Computed values

* Pt4Se5Te3 [P3m1], +1% uniaxial strain along [1-100]: PBE+D3(BJ) mean transverse strain -0.378 %
* GaAlP2 [P-4m2], -0.75% uniaxial strain along [001]: GGA-PBEsol mean transverse strain 0.248 %
* Fe2PCl [P4mm], under uniaxial strain of +2% in the [110] direction: rev-vdW-DF2 mean transverse strain -0.356 %
* ordered VSnS3.5Se0.5 [P3m1], under uniaxial strain of +2% in the [11-20] direction: PBE+D3(BJ) mean transverse strain -0.767 %
* NiCoSi4 [R-3m], under uniaxial strain of +3% in the [0001] direction: GGA-PBEsol (remark: doubtful) mean transverse strain -0.752 %
* trigonal tellurium, under uniaxial strain of +1.5% in the [11-20] direction: PBE+D3(BJ) mean transverse strain -0.420 %
* lanthanum yttrium oxide [P3m1], under uniaxial strain of +0.75% in the [0001] direction: GGA-PBEsol mean transverse strain -0.180 %
* Ge2As2Te5 [P-3m1], +3% uniaxial strain along [11-20]: rev-vdW-DF2 mean transverse strain -0.923 %
* gallium nitride, under uniaxial strain of -1% in the [0001] direction: GGA-PBEsol (remark: doubtful) mean transverse strain 0.203 %
* manganese sulfide [R-3m], under uniaxial strain of +0.8% in the [0001] direction: GGA-PBE mean transverse strain -0.238 %
* In3Cu7 [C2], under uniaxial strain of -2% in the [010] direction: GGA-PBE (remark: doubtful) mean transverse strain 0.688 %
* GaInNAs [P3m1], under uniaxial strain of +3% in the [0001] direction: GGA-PBEsol mean transverse strain -0.631 %
* Cu2Mn2AsSb [P4mm], -1.2% uniaxial strain along [001]: GGA-PBEsol (remark: not the ground state) mean transverse strain 0.619 %
* ordered ZnS0.2Se0.4Te0.4 [R3m], under uniaxial strain of -1.2% in the [11-20] direction: GGA-PBE mean transverse strain 0.332 %
* Bi2Mg2Ba [P-3m1], under uniaxial strain of -1.2% in the [0001] direction: LDA mean transverse strain 0.307 %
* Zr3HfCN3 [R3m], under uniaxial strain of +1% in the [1-100] direction: r²SCAN mean transverse strain -0.245 %